Computed values

a single Ta adatom on bare Si(100), with buckled dimers (p(2×2)); r2SCAN+rVV10; adatom–Si bond length (shortest) at the lowest-barrier diffusion transition state: 2.44 Å; height above the topmost atom of the clean surface at the saddle point of the lowest-barrier hop: 1.06 Å; Bader charge at the saddle point of the lowest-barrier hop: 0.66 e; abs(ms) of the adatom from Hirshfeld partitioning, saddle point of the lowest-barrier hop: 1.72 Bohr magnetons